Calculated properties

ZnO, Cu$_{\mathrm{Zn}}$, charge +1, spin 1, about C1 symmetry, nucleus: Zn with 4 O at 1.95 to 2.05 Å, 3.22 Å from the atom with the most spin
functional: HSE06
C$_{Q}$(⁶⁷Zn): 16.0 MHz
asymmetry parameter η: 0.04
N↑ − N↓ in the atom's Voronoi cell: 0.004 electrons
s-projected spin magnetization within the atom's PAW sphere: -0.002 electrons
d contribution to the site's PAW-sphere spin magnetisation: 0.006 electrons